DFT results

- CdAs (010) surface (No. 61), 3.9 Å thin film: PBEsol surface energy per unit area 0.4 J m⁻²
- CaLaAlO4 (No. 107), germanium incorporated on the aluminum sublattice, 1 of 5 replaced: rSCAN computed largest gap near E_F 3.435 eV, computed ε(lowest unoccupied) − ε(highest occupied) 0.000 eV